Calculated properties

We ran DFT (r2SCAN) on Cu5 Y2 Zn12 [R-3m] and found that its plasma frequency is 4.64 eV, its rms Fermi velocity is 6.04 ×10⁵ m/s, its resistivity times mean free path is 14.9 ×10⁻¹⁶ Ω m², its lowest plasma frequency is 4.32 eV, its highest plasma frequency is 5.21 eV and its resistivity times mean free path along best axis is 11.8 ×10⁻¹⁶ Ω m².
When Ir1 Pd2 Ti3 [P4/mmm] is calculated with DFT (r2SCAN), the net magnetic moment is 0.0 μB/atom.
We ran r²SCAN+rVV10 on InSe3 [P1] and found that its volume is 30 Å³/atom.
We ran r²SCAN+rVV10 on C22H24O6S2 [P-1] and found that its electron mass (at 15° from the normal to the bc plane) is 5.1 m_e and its electron mass (at 15° from b) is 7.7 m_e.
When CdZnO2 [Cm] is calculated with r²SCAN with spin–orbit coupling, the valence spin splitting is 11 meV and the conduction spin splitting is 0.00 meV.
We ran DFT (r2SCAN) on Ti2TaGe2 [P4/mbm] and found that its unscreened plasma energy of free electrons is 3.37 eV, its least unscreened plasma energy over polarisations is 3.13 eV, its lowest plasmon is 19.40 eV, its sunlight absorbed by an opaque piece is 46 %, its daylight through a 10 nm film is 25 % and its width of hyperbolic range is 0.00 eV.
We ran r²SCAN+U on AlMoF6 [Fm-3m] and found that its nearest neighbours (Al–F) is 1.80 Å and its nearest neighbours (Mo–F) is 2.06 Å.
We ran DFT (r2SCAN) on Au3 Nb10 Ru1 Ta2 [Pmmm] and found that its reflectance (450 nm) is 66 %, its reflectance (550 nm) is 66 %, its reflectance (633 nm) is 66 % and its reflectance (650 nm) is 66 %.
When O1 S1 Y2 [P4/nmm] is calculated with DFT (r2SCAN), the volume is 21 Å³/atom.
We ran DFT (r2SCAN) on Co3 Dy2 Si5 [C2/c] (remark: 4f levels left out) and found that its calculated band gap is 0.0 eV.
When Co2 In9 Sr1 [P6/mmm] is calculated with DFT (r2SCAN), the shear modulus is 33.0 GPa, the Young's modulus is 84.4 GPa, the Poisson ratio is 0.28, the density is 7.41 g/cm³, the hydrostatic bulk modulus is 63.6 GPa and the universal anisotropy index is 0.09.
We ran DFT (r2SCAN) on As4 Eu3 Pd4 [Pmmm] and found that its nearest neighbours (Pd–As) is 2.44 Å, its nearest neighbours (Eu–As) is 3.18 Å and its nearest neighbours (Eu–Pd) is 3.19 Å.
We ran DFT (r2SCAN) on Ba5 Cu2 [C2/c] and found that its site moments (Cu) is 0.05 μB.
When Cs3 F6 Zn1 [C2/m] is calculated with DFT (r2SCAN), the states at the Fermi level is 0.50 per eV per atom.
We ran DFT (r2SCAN) on Co2 Sc4 Sn5 [P2/m] and found that its states at Fermi level with spin-orbit coupling is 0.40 per eV per atom.
When I6 Pa1 Sc1 [C2/m] is calculated with r²SCAN+rVV10, the hole mass (along [101]) is 2.5 m_e and the hole mass (along b) is 16 m_e.